{"formula": "H/Si(001)-(2×1) (fully covered apart from the reacting sites)", "case": "band of the rock of GeH3 bonded to Ge (mixed with the rock of GeH3 bonded to Si; 2 modes per cell) at the reacting site after the step Ge2H6(g) → GeH3* + GeH3* (at neighbouring atoms of two dimers in one row (bare Si and bare Ge)), computational cell 2.4 nm² in area", "xc": "rev-vdW-DF2", "remark": "not checked against measurements; the product may have lower forms", "infrared intensity (per cell, field normal to the surface) [km/mol]": 1.3}
{"formula": "(101) surface of α-cristobalite SiO2 with 4.9 Q³ silanols/nm²", "case": "band of the O-H stretch of OH bonded to Si (one mode per cell) at the reacting site after the step O-HfCl3* + NH3 → O-HfCl2(NH2)* + HCl (earlier: HfCl4 binds at O-H and loses Cl as HCl), computational cell 1.6 nm² in area", "xc": "DFT (PBEsol)", "remark": "not checked against measurements; the product may have lower forms; rough, from few k-points", "infrared intensity (per cell, summed over both in-plane directions) [km/mol]": 390}